| crystal | system | functional | remark | infrared intensity (per cell, field normal to the surface) [km/mol] |
|---|---|---|---|---|
| amorphous SiO2 with 4.1 OH per nm² | band of the O-H stretch of weakly hydrogen-bonded OH bonded to Si (one mode per cell) at the reacting site before the step O-H* + O-MoCl4* → (O)2MoCl3* + HCl (earlier: MoCl5 binds at O-H and loses Cl as HCl), 1.5 nm² cell | r²SCAN+rVV10 | not checked against measurements; one small patch, and a learned potential made the glass | 83 |